DFT results

Cu2Si2O5 (I4/mmm, #139) was studied in r2SCAN+U, where its density equals 2.92 g/cm^3 and its decomposition energy ΔEd (compound minus competing phases) equals 97 meV/atom.
TiWGe2Si2 (F222, #22) was studied in r2SCAN, where its density equals 8.21 g/cm^3, its decomposition energy ΔEd (compound minus competing phases) equals 158 meV/atom, its energy of cohesion equals 5.18 eV per atom and its N(EF) equals 0.32 per eV per atom.